HSE06 on r2SCAN geometries run on amorphous InGaZnO4, Ga atom (bonded to 4 O; 3.29 Å from the defect) at interstitial H (charge -1; as H on metal; nearest metals Zn at 1.6 Å, In at 2.1 Å, Zn at 2.8 Å, In at 3.0 Å and Ga at 3.3 Å) (remark: such values missed their lab check; a learned potential made the glass; usually not the lowest form at this charge) finished: ⁷¹Ga NMR quadrupolar coupling parameter C_Q = -19.5 MHz